compound; space group; theory; result
cubic NiP₂; -; r2SCAN; "minimum plasma energy ħω_p over all directions 0.78 eV; largest plasma energy ħω_p along any direction 0.78 eV; r.m.s. velocity on the Fermi surface 2.38 10⁵ m/s; ρλ figure of merit 216.0 10⁻¹⁶ Ω m²; product of bulk resistivity and mean free path along the most favourable axis 216.0 10⁻¹⁶ Ω m²; ρ0λ along the worst transport axis 216.0 10⁻¹⁶ Ω m²"
Lu₃As₂Se; Immm; r²SCAN+rVV10; "minimum plasma energy ħω_p over all directions 4.29 eV; largest plasma energy ħω_p along any direction 4.72 eV; plasma frequency along the a axis 4.29 eV; plasma frequency for light polarized along b 4.50 eV; intraband plasma frequency for c-axis polarisation 4.72 eV; r.m.s. velocity on the Fermi surface 8.70 10⁵ m/s"
Li₃GaGe₂; Cmcm; r2SCAN; "minimum plasma energy ħω_p over all directions 3.22 eV; largest plasma energy ħω_p along any direction 8.88 eV; plasma frequency along the a axis 8.88 eV; plasma frequency for light polarized along b 3.22 eV; intraband plasma frequency for c-axis polarisation 3.48 eV; r.m.s. velocity on the Fermi surface 9.85 10⁵ m/s"
PtNbO₂; P6̄m2; r2SCAN; "minimum plasma energy ħω_p over all directions 0.27 eV; largest plasma energy ħω_p along any direction 5.14 eV; plasma frequency along the a axis 5.14 eV; plasma frequency for light polarized along b 5.14 eV; intraband plasma frequency for c-axis polarisation 0.27 eV; r.m.s. velocity on the Fermi surface 8.77 10⁵ m/s"
Ca₂YCu₃O₆; C2/m; r2SCAN; "minimum plasma energy ħω_p over all directions 0.42 eV; largest plasma energy ħω_p along any direction 4.92 eV; plasma frequency along the a axis 3.17 eV; plasma frequency for light polarized along b 4.92 eV; intraband plasma frequency for c-axis polarisation 4.14 eV; r.m.s. velocity on the Fermi surface 7.27 10⁵ m/s"
Fe₉Ga₂Ge₃Te₈; P6̄m2; r2SCAN; "minimum plasma energy ħω_p over all directions 0.39 eV; largest plasma energy ħω_p along any direction 3.13 eV; plasma frequency along the a axis 3.13 eV; plasma frequency for light polarized along b 3.13 eV; intraband plasma frequency for c-axis polarisation 0.39 eV; r.m.s. velocity on the Fermi surface 4.01 10⁵ m/s"
CsPt₂SnGe; I4mm; PBEsol; "minimum plasma energy ħω_p over all directions 2.18 eV; largest plasma energy ħω_p along any direction 3.72 eV; plasma frequency along the a axis 3.72 eV; plasma frequency for light polarized along b 3.72 eV; intraband plasma frequency for c-axis polarisation 2.18 eV; r.m.s. velocity on the Fermi surface 5.68 10⁵ m/s"
Cu11Zn4GeSe16; R3m; r2SCAN; "minimum plasma energy ħω_p over all directions 1.40 eV; largest plasma energy ħω_p along any direction 2.25 eV; plasma frequency along the a axis 2.25 eV; plasma frequency for light polarized along b 2.25 eV; intraband plasma frequency for c-axis polarisation 1.40 eV; r.m.s. velocity on the Fermi surface 2.26 10⁵ m/s"
Mo₈O₁₅N; P1; r2SCAN; "minimum plasma energy ħω_p over all directions 2.01 eV; largest plasma energy ħω_p along any direction 2.78 eV; plasma frequency along the a axis 2.01 eV; plasma frequency for light polarized along b 2.44 eV; intraband plasma frequency for c-axis polarisation 2.61 eV; r.m.s. velocity on the Fermi surface 2.98 10⁵ m/s"
CsHf₂Zr₄As₃Te₆; C2/m; PBEsol; "minimum plasma energy ħω_p over all directions 0.33 eV; largest plasma energy ħω_p along any direction 3.57 eV; plasma frequency along the a axis 3.57 eV; plasma frequency for light polarized along b 3.54 eV; intraband plasma frequency for c-axis polarisation 0.33 eV; r.m.s. velocity on the Fermi surface 4.94 10⁵ m/s"
RhTe₂; Pnma; PBEsol; "minimum plasma energy ħω_p over all directions 1.48 eV; largest plasma energy ħω_p along any direction 3.13 eV; plasma frequency along the a axis 3.13 eV; plasma frequency for light polarized along b 2.07 eV; intraband plasma frequency for c-axis polarisation 1.48 eV; r.m.s. velocity on the Fermi surface 3.52 10⁵ m/s"